ZrW2MoSe5S3 (space group Pm, no. 6) | DFT (LDA) (remark: doubtful: it includes the strain energy of another functional's geometry) | excess enthalpy over a mechanical mixture of Pmm2 ZrW2MoS8 and Pmm2 ZrW2MoSe8 7.839 meV per atom